Computed values

Formula	Space group	System	Method	Remark	Result
GaP	-	O$_\text{P}$–Zn$_\text{Ga}$ center, charge -1, spin 1/2, about Cs symmetry, nucleus: P with 4 Ga at 2.35 to 2.39 Å, 2.39 Å from the atom with the most spin	PBEsol on HSE06 geometries	this charge is never the stable one; the isotropic part lacks core polarization; in a test radical the isotropic part was over 25% off the all-electron value	³¹P isotropic hyperfine interaction a$_{iso}$ 62.2 MHz; axial hyperfine parameter b of phosphorus-31 (with A∥ = a + 2b) 13.1 MHz
clean wurtzite ZnO(10$\bar{1}$0)	-	ordered monolayer of the alcohol C12H26O (R-OH → RO* + H*, R = dodecyl, H* on a surface anion), 4.47 molecules per nm², 3 per cell	r2SCAN+rVV10 on rev-vdW-DF2 geometries	this kind of calculation missed its lab check; such changes were mostly too negative; protons moved, so the layer isn't quite the equation's product	WF shift vs. uncoated substrate (flat-band vacuum-level step) -0.90 eV
BaZrO$_3$ perovskite with 2 N on O sites and 1 oxygen vacancy per 8 f.u.	-	lowest arrangement found, stress-free, space group Pm	r2SCAN+rVV10	not checked against measurements	mean Ba–X distance (X = bonded atom) 2.954 angstrom; minimum first-shell bond length R$_{min}$ of Ba 2.758 angstrom; effective number of nearest neighbors around Ba 11.2; largest Ba displacement magnitude u$_{max}$ from ideal positions 0.07 angstrom; mean Zr–X distance (X = bonded atom) 2.096 angstrom; minimum first-shell bond length R$_{min}$ of Zr 1.938 angstrom
the reaction Si3H8* → SiH3SiH2SiH2* + H* on Ru/Si-terminated CsCl-type RuSi(110) precovered with 12.3 O per nm²	-	0.97 nm² cell	harmonic transition-state theory on r2SCAN+rVV10//rev-vdW-DF2	the same calculation in rev-vdW-DF2 missed its lab check on clean surfaces' barriers; the surface itself rearranges; an adsorbed state may be short-lived; the layer rearranges into a lower form than its reference; the layer has a lower arrangement that the search missed; counts from the reactant's rearranged layer; the search may have missed a lower arrangement of the layer; may include a further rebuilding of the surface	log10 of the reverse rate constant in s⁻¹ at 300 °C, per site at unit coverages 6.6
reaction W((CH3)3CN)2(N(CH3)2)2(g) + 9 H2(g) → W(s) + 2 N2(g) + 12 CH4(g)	-	-	optB88-vdW//rev-vdW-DF2	this method missed its lab check, putting depositions too far uphill	reaction energy (electronic) -6.59 eV; reaction free energy at 200 °C with each gas at 1 bar -9.14 eV; reaction free energy at 300 °C with each gas at 1 bar -9.82 eV; reaction free energy at 400 °C with each gas at 1 bar -10.46 eV
Ni at the Σ11 (332)[1-10] symmetric tilt grain boundary in bcc Mo	-	1.07 solute atoms per nm²	DFT-r2SCAN	this method missed its lab check	E$_{seg}$ at the most stable site (reference: most stable site in bulk Mo, negative = bound) -1.54 eV
clean (110)-oriented GaAs surface	-	reaction Bi(CH3)3(g) → Bi(CH3)2* + CH3* (dissociative adsorption; Bi(CH3)2 goes to the As atom and CH3 to the Ga atom) at two bonded surface atoms (bare Ga and bare As), 1.35 nm² cell	HSE06-D3(BJ)//r2SCAN+rVV10	not checked against measurements	reactant adsorption energy (negative if bound) -1.18 eV; energy of the product relative to the separated reactants -1.96 eV
InAs	-	Nb$_\text{In}$, charge +1, 1 unpaired electron, no free-carrier scattering, 1e20 defects/cm³	HSE06 (partly with r2SCAN force constants) + T-matrix and Boltzmann transport	the same calculation in r2SCAN missed its lab check on dopants that give free carriers; the defect's scattering is probably a little low; leaves out scattering by the defect's spin or reorientation; from a small supercell, whose images affect the defect strongly	mean phonon-defect scattering rate τ⁻¹ at a frequency of 0.5 THz 0.11 ns⁻¹; mean phonon-defect scattering rate τ⁻¹ at a frequency of 1 THz 3.9 ns⁻¹; mean phonon-defect scattering rate τ⁻¹ at a frequency of 1.5 THz 38 ns⁻¹; mean phonon-defect scattering rate τ⁻¹ at a frequency of 2 THz 55 ns⁻¹
a-InGaO (In:Ga = 2:1)	-	O atom (bonded to 3 In; 2.92 Å from the defect) at an O vacancy holding one H (charge +1; as H on metal; the missing O was bonded to 2 In and 1 Ga; nearest metals Ga at 2.0 Å, In at 2.1 Å, In at 2.2 Å, In at 3.4 Å and In at 3.6 Å)	HSE06 on r2SCAN geometries	such values missed their lab check; a learned potential made the glass; includes a lasting rearrangement of the glass	¹⁷O C_Q 5.90 MHz
ZrSiO4	I41/amd	vacancy of O next to interstitial H, charge 0, spin 1/2, about Cs symmetry, nucleus: O with 1 Si at 1.62 Å and 2 Zr at 2.12 to 2.25 Å, 4.42 Å from the atom with the most spin, mean of 2 alike	PBEsol on HSE06 geometries	this charge is never the stable one	isotropic hyperfine parameter a for ¹⁷O -18.3 MHz; anisotropic part b of the ¹⁷O hyperfine interaction (A∥ = a$_{iso}$ + 2b) -1.72 MHz; ∫(ρ↑ − ρ↓) dV over the atom's Voronoi cell 0.013 electrons
the reaction SiH4* → SiH3* + H* on Ru(10-15) precovered with 8.9 O per nm²	-	1.35 nm² cell	optB88-vdW//rev-vdW-DF2	the same calculation in rev-vdW-DF2 missed its lab check on clean surfaces' barriers; the layer rearranges into a higher form than its reference, and a lower one may exist; the search may have missed a lower arrangement of the layer; the saddle is mainly another motion than the bond's breaking	activation energy of the reverse reaction from the separately adsorbed products 0.77 eV; energy of the activated complex relative to the reactant in the gas phase -0.96 eV
F-43m InAs with [Sn_As] = 1.1×10²¹ cm⁻³ (6.25% of As sites)	-	periodic array of neutral dopants, at the undoped r2SCAN+rVV10 lattice, no spin-orbit coupling	HSE06 on r2SCAN geometries	not checked against measurements	Fermi level position below the valence band maximum of the undoped host at the same hole concentration with a jellium background 0.299 eV
AlN	-	Ge$_\text{Al}$–Ti$_\text{Al}$ center, charge +1, spin 1/2, about Cs symmetry, nucleus: Ti with 4 N at 1.95 to 2.11 Å, part of the defect and with the most spin	DD-PBE0 on HSE06 geometries	-	∫(ρ↑ − ρ↓) dV over the atom's Voronoi cell 0.866 electrons
a-InGaZnO (In:Ga:Zn = 1:3:2)	-	Ga atom (bonded to 4 O; 3.78 Å from the defect) at interstitial H (charge +1; as a hydroxyl; nearest metals Ga at 2.3 Å, Zn at 2.4 Å, Zn at 2.4 Å, Ga at 2.7 Å and Zn at 2.7 Å)	HSE06 on r2SCAN geometries	such values missed their lab check; a learned potential made the glass	⁷¹Ga quadrupole coupling C_Q (eQV_zz/h) 13.7 MHz
a-InGaZnO (In:Ga:Zn = 2:1:2)	-	O atom (bonded to 1 In and 2 Zn; 1.67 Å from the defect) at interstitial H (charge +1; as a hydroxyl; nearest metals Zn at 2.5 Å, Ga at 2.5 Å, Zn at 2.5 Å, In at 2.7 Å and In at 2.7 Å)	HSE06 on r2SCAN geometries	such values missed their lab check; a learned potential made the glass; includes a lasting rearrangement of the glass	¹⁷O C_Q -2.73 MHz
a-InGaO (In:Ga = 3:1)	-	O atom (bonded to 1 In and 2 Ga; 3.85 Å from the defect) at an O vacancy (charge 0; the missing O was bonded to 3 In and 1 Ga; nearest metals Ga at 1.6 Å, In at 2.0 Å, In at 2.3 Å, In at 2.7 Å and Ga at 3.4 Å)	DFT-r2SCAN	not checked against measurements; a learned potential made the glass; it may ionize in a larger cell; with the core hole its sign may differ	O 1s binding energy shift without final-state effects, relative to the O average in the defect-free film 0.49 eV; initial-state ΔBE(O 1s) vs. the same atom without the defect 0.06 eV
a-GaZnO (Ga:Zn = 1:1)	-	Zn atom (with a share of the trapped electrons; neighbours O at 1.92, 2.22 and 2.30 Å; nearest metal Zn at 2.39 Å; 1.66 Å from the defect) at an O vacancy holding one H (charge -1; as H on metal; the missing O was bonded to 1 Ga and 3 Zn; nearest metals Zn at 1.7 Å, Ga at 1.7 Å, Zn at 1.8 Å, Zn at 2.1 Å and Zn at 3.7 Å)	HSE06 on r2SCAN geometries	such values missed their lab check; a learned potential made the glass; it may ionize in a larger cell; metals trap two of the electrons	⁶⁷Zn NQCC (C_Q) -35.6 MHz; asymmetry η$_Q$ of the quadrupole coupling tensor 0.28
bare Rh(111)	-	band of the rock of CH3 bonded to C (mixed with the wag of CH2 bonded to C and Zn; the 2nd highest in wavenumber of 4 such; one mode per cell) at the reacting site after the step ZnEt2 → ZnEt* + Et*, 1.0 nm² cell	rev-vdW-DF2	not checked against measurements; the product may have lower forms	out-of-plane IR intensity per cell 57 km/mol
low-cristobalite SiO$_2$(101) (single-silanol coverage: 4.9 nm⁻²)	-	band of the O-H stretch of weakly hydrogen-bonded OH bonded to Si (the higher in wavenumber of 2 such; 2 modes per cell) at the reacting site before the step O-H* + SiMe2(NMe2)2 → O-SiMe2(NMe2)* + HNMe2, 1.6 nm² cell	DFT-PBEsol	not checked against measurements	out-of-plane IR intensity per cell 2.9 km/mol
BAs	No. 216	iron on the boron sublattice at the As-core 90° Shockley partial dislocation, Burgers vector 1/6⟨112⟩, line along ⟨110⟩, glide plane (111), core structure: glide set, with the double-period reconstruction, one defect per 13.5 Å of line	DFT-r2SCAN	this method missed its lab check in Si; the core shifts or is rebuilt, so it depends on the defects' spacing; includes the potential of a charged line, which depends on the cell; an electronic state is unsure	binding energy to the dislocation (positive = attractive) at a Fermi level 0.11 eV above the VBM 2.05 eV; binding energy to the dislocation (positive = attractive) at a Fermi level 0.54 eV above the VBM 3.06 eV
monoclinic HfO$_2$	No. 14	Sn$_\text{Hf}$–W$_\text{Hf}$ center, charge -2, spin 1, about C1 symmetry	PBEsol on HSE06 geometries	-	sum of Hf atomic spin populations 0.14 electrons; sum of O atomic spin populations 0.52 electrons; sum of Sn atomic spin populations 0.01 electrons; sum of W atomic spin populations 1.33 electrons
hydroxyl-terminated beta-Ga$_2$O$_3$ (010) surface carrying 5.8 OH/nm² at terminal sites and 5.8 OH/nm² at bridging sites	-	surface O atom (bonded to Ga, and to Mo of the adsorbate; 1.7 Å below the adsorbate-free surface's top heavy atom) beside intact adsorbed MoF6, coverage 0.73 per nm²	r2SCAN on r2SCAN+rVV10 geometries	at best metastable, as a reacted form is lower; a bond of the surface opens; less sure, as electrons probably drifted into a level that the hole pulls down	final-state Bader charge of O, including the core-hole charge -0.69 e
RhSi	Pnma	dissolved Os, rich limits set by the pure elements or spontaneous vacancies, ignoring other compounds	PBEsol on r2SCAN geometries	the same calculation in r2SCAN missed its lab check	equilibrium activation energy Q for diffusion via Rh vacancies in the Rh-rich limit, measured from its lowest-energy site 5.97 eV; Q (V_Rh mechanism, equilibrium, Si-rich, from the most stable site) 4.20 eV
Al,W co-doped antipolar orthorhombic Pbca HfO$_2$ with 6.25% Al and 3.12% W on the cation sites	-	stress-free, one quasi-random Hf29Al2WO64 cell	DFT-PBEsol	not checked against measurements	shortest cell edge in the pseudocubic setting 4.963 angstrom; middle pseudocubic lattice parameter 5.028 angstrom; largest of the three pseudocubic cell lengths 5.190 angstrom